Computed values

substitutional Hf on one Al site 5.8 Å below the Al-terminated RuAl(100) surface / BEEF-vdW on rescaled rev-vdW-DF2 geometries (remark: the same calculation in rev-vdW-DF2 missed its lab check on pure metals) / substitutional energy of Hf at the Al site (μ_Hf and μ_Al from the pure solids) -0.38 eV
antipolar orthorhombic HfO$_2$ (space group Pbca) in which silicon substitutes for 6.25% of the cations by filling consecutive cation layers one at a time (layers normal to b of the polar phase), relaxed lattice, Hf$_{30}$Si$_2$O$_{64}$ simulation cell / r²SCAN+rVV10 / volume per cation 32.51 Å^3